Computed values

Experiment gives CuInTe2 (chalcopyrite, I-42d) a band gap of 0.97 eV (single crystal, 1.1e+17 carriers per cm³, 300 K, n-type, annealed in In, optical absorption). According to HSE06, chalcopyrite copper indium ditelluride (-3% uniaxial strain along [100]) has a calculated smallest direct gap of 0.955 eV, an energy relative to the unstrained cell of 3.068 meV/atom and a uniaxial stress, positive in tension of -1.042 GPa.